bare RuAl(110), surface Al atom (bonded to 6 Ru and 4 Al, and to I of the adsorbate; 0.1 Å below the adsorbate-free surface's top heavy atom; one of 2 alike) beside intact adsorbed SiI4, coverage 1.00 per nm² by r2SCAN+rVV10 (remark: at best metastable, as a reacted form is lower) => min. Al-Ru bond distance 2.50 angstrom, longest Al-Ru bond distance 2.64 angstrom, Al-Al bond length (min) 2.83 angstrom, length of the longest aluminum–aluminum bond 2.98 angstrom, aluminum–iodine bond distance to the adsorbate 2.84 angstrom